First-principles data

* Al2CTe (I-42d): r²SCAN density ρ 4.31 g cm⁻³, energy above the convex hull of competing phases 106 meV atom⁻¹, E_coh per atom 4.53 eV/atom
* ilmenite-type MgSnO3 (R-3): r²SCAN modulus of rigidity 84.6 GPa, elastic modulus (E) 216 GPa
* Ti2Ru3Sn2 (R3m), neutral vacant tin site (Va_{Sn}): r²SCAN change in net spin moment caused by a single vacancy 0.00 Bohr magnetons
* PdHfF6 (R-3): r²SCAN+rVV10 magnetization M 0.0 Bohr magnetons per atom